Simulation summary

Task: estimate the PBEsol result for Pb2HfTiO6 (space group P4mm) (remark: doubtful).
Answer: elastic constant C33 132.3 GPa

Q: What does PBE+D3 give for InGaSe2 (space group R3m)?
A: The elastic constant C33 is 35.70 GPa, the elastic constant C44 is 8.93 GPa and the Poisson's ratio (Hill average) is 0.267.

In the lab, HfO2 (phase not stated) shows a Poisson's ratio of 0.2.
Task: estimate the optB88-vdW result for rutile HfO2 (space group P42/mnm).
Answer: elastic constant C33 477.1 GPa, elastic constant C44 103.4 GPa and Poisson's ratio (Hill average) 0.289

Q: What does r2SCAN give for Al3P2Sb (space group P3m1)?
A: The elastic constant C33 is 155.8 GPa, the elastic constant C44 is 37.56 GPa, the Poisson's ratio (Hill average) is 0.257, the Vickers hardness (empirical estimate) is 6.572 GPa, the longitudinal speed of sound in a polycrystal is 6.499 km/s and the transverse speed of sound in a polycrystal is 3.717 km/s.